First-principles data

We ran r²SCAN+rVV10 on a (100)-oriented Ac4CoCl5 surface (space group Immm) (4.0 Å film) and found that its ionization potential is 2.7 eV.
When a (001)-oriented CsHS2O7 surface (space group P-1) (8.6 Å film) is calculated with HSE, the ionization potential is 8.2 eV.
When a (11-20)-oriented lutetium oxyselenide surface (space group P-3m1) (7.4 Å film) is calculated with DFT-LDA, the ionization potential is 4.7 eV.
When the (001) surface of La2WN4 (space group Fddd) (16.4 Å film) is calculated with HSE, the ionization potential is 5.6 eV.